Simulation summary

Compound & System & Method & Remark & Ground-state partial charge on C from Bader analysis [e] & net Bader charge of the core-ionized carbon atom, core-hole charge included [e] & Increase in the adsorbate's Bader electron population with the core hole (an overestimate of the charge transfer) \\
\hline
(101) surface of α-cristobalite SiO$_2$ with a single-silanol density of 4.9 nm⁻² & C atom (in C4H10AlO; bonded to 3 H and C; one of 2 alike) of the adsorbed product of the step O-H* + AlMe2(OiPr) → O-AlMe(OiPr)* + CH4, surface coverage 0.61 nm⁻² & r2SCAN on r2SCAN+rVV10 geometries & the product may have lower forms & 0.04 & -1.11 & 0.06 \\
OH-terminated m-HfO$_2$($\bar{1}$11) (terminal OH: 2.3 nm⁻², bridging OH: 2.3 nm⁻²) & C atom (bonded to 3 H and O) of intact adsorbed MeOH, surface coverage 0.76 nm⁻² & r2SCAN on r2SCAN+rVV10 geometries & - & 0.49 & -0.58 & 0.14 \\